Calculated properties

An ordered monolayer of the aminosilane C8H21NSi (O-H* + R-SiMe2(NMe2) → O-SiMe2R* + HNMe2, R = butyl) on α-SiO$_{2}$(0001) (quartz) bearing 9.7 geminal Si-OH groups per nm² (coverage 3.25 molecules nm⁻², 2 per surface cell) was studied in r2SCAN+rVV10 on rev-vdW-DF2 geometries (remark: not checked against measurements), where its reaction energy per molecule relative to the uncoated surface and gas-phase molecules (negative = favorable) equals -0.58 eV.